Simulation summary

Calculations on Hf5ZrS3 (space group R3) with r2SCAN meta-GGA yield a density of states within about 0.4 eV of the Fermi level of 0.296 states/eV per atom, a shear modulus (Hill average) of 64.90 GPa, a Young's modulus (Hill average) of 168.1 GPa, an energy of mixing from Zr2S and Hf2S in the P-3m1 structure of 0.922 meV/atom, a Poisson's ratio (Hill average) of 0.295 and a longitudinal speed of sound in a polycrystal of 4.671 km/s. Calculations on a S-on-Br substitution in antifluorite potassium hexabromoosmate (doped with 16.7% sulfur) with WC yield a density of states within about 0.4 eV of the Fermi level of 0.522 states/eV per atom. Calculations on Ca substituting for Ba (14-fold site) in Ba5Ag3 (space group P63/mcm) (1 in 20) with r2SCAN meta-GGA yield a density of states within about 0.4 eV of the Fermi level of 0.966 states/eV per atom. Calculations on Na2MgIrO4 (space group P2/m) with DFT-LDA yield a density of states within about 0.4 eV of the Fermi level of 0.514 states/eV per atom and a largest spin moment on one atom of 0.004 μB. With AM05, we obtain for VCuGa2 (space group P4/mmm) a density of states within about 0.4 eV of the Fermi level of 0.441 states/eV per atom. With HSE06 hybrid DFT, we obtain for Ti substituting for Ta in TaIr2 (space group Pnma) (1 in 8) a density of states within about 0.4 eV of the Fermi level of 0.364 states/eV per atom. Calculations on a neutral S interstitial in Zr3TaS8 (space group R-3m) (calculated in a cell of 24 atoms) with optB88-vdW yield a density of states within about 0.4 eV of the Fermi level of 0.339 states/eV per atom. With HSE06 hybrid DFT, we obtain for a C-on-N substitution (next to 2 Hf and 4 Zr) in Hf2Zr2N3 (space group P-1) (1/12 substitution) a density of states within about 0.4 eV of the Fermi level of 0.306 states/eV per atom.